DFT results

Calculations on Sb-doped SiGe (F-43m, 6.25% of Si sites substituted, 1.5×10²¹ cm⁻³) (ordered alloy, neutral dopants in a periodic supercell, undoped r2SCAN lattice parameters, without SOC) with HSE06 on r2SCAN geometries (remark: not checked against measurements; the sampled k-points may miss some valleys) yield an electron Fermi energy referenced to the conduction band edge of 0.369 eV. With TASK on r2SCAN+rVV10 geometries, we obtain for 2H-MoSe2 (P63/mmc) with Re on 12.5% of the Mo sites (2.0×10²¹ cm⁻³) (bulk layered crystal, periodic array of neutral dopants, at the undoped r2SCAN+rVV10 lattice, no spin-orbit coupling) (remark: not checked against measurements) a rigid-band Fermi level above the CBM of the pristine host at the same electron density of 0.162 eV and a rigid-band density of states at the Fermi level of the undoped host at the same electron concentration of 2e+22 per eV per cm³. With LAK on r2SCAN geometries, we obtain for Si (Fd-3m) doped with 0.781 at.% substitutional Bi (3.9×10²⁰ cm⁻³) (neutral dopants in a periodic supercell, undoped r2SCAN lattice parameters, without SOC) (remark: not checked against measurements) an εF − εc for the undoped host with a jellium background at matched electron concentration of 0.158 eV. Calculations on Sn-doped In₂O₃ (Ia-3, 6.25% of In sites substituted, 1.9×10²¹ cm⁻³) (neutral dopants periodically arranged on sites of symmetry -3 with 6-fold oxygen coordination, undoped lattice constants from r2SCAN, SOC omitted) with LAK on r2SCAN geometries (remark: not checked against measurements; another form is close in energy, and other methods may prefer it) yield an εF − εc for the undoped host with a jellium background at matched electron concentration of 1.660 eV. Calculations on ZnO (P63mc) with Y on 2.78% of the Zn sites (1.2×10²¹ cm⁻³) (periodic array of neutral dopants, at the undoped r2SCAN lattice, no spin-orbit coupling) with r2SCAN (remark: not checked against measurements) yield a rigid-band Fermi level above the CBM of the pristine host at the same electron density of 1.216 eV and a rigid-band density of states at the Fermi level of the undoped host at the same electron concentration of 2e+21 per eV per cm³. With r2SCAN, we obtain for Si3Ge (P-4m2) with As on 0.694% of the Si sites (2.5×10²⁰ cm⁻³) (ordered alloy, periodic array of neutral dopants, site beside 2 Si and 2 Ge, at the undoped r2SCAN lattice, site symmetry mm2, no spin-orbit coupling) (remark: not checked against measurements; another form is close in energy, and other methods may prefer it; the sampled k-points may miss some valleys) an εF − εc for the undoped host with a jellium background at matched electron concentration of 0.252 eV. With HSE06 on r2SCAN geometries, we obtain for SnO₂:H (P42/mnm, 3.12% of the O sublattice, [H] = 1.7×10²¹ cm⁻³) (neutral dopants in a periodic supercell, undoped r2SCAN lattice parameters, without SOC) (remark: not checked against measurements; the Fermi level is uncertain) an electron Fermi energy referenced to the conduction band edge of 1.136 eV. With r2SCAN, we obtain for the 3C polytype of SiC (F-43m) with arsenic substituting for 3.7% of the silicon at a dopant density of 1.8×10²¹ cm⁻³ (neutral dopants in a periodic supercell, undoped r2SCAN lattice parameters, without SOC) (remark: not checked against measurements) an εF − εc for the undoped host with a jellium background at matched electron concentration of 0.712 eV.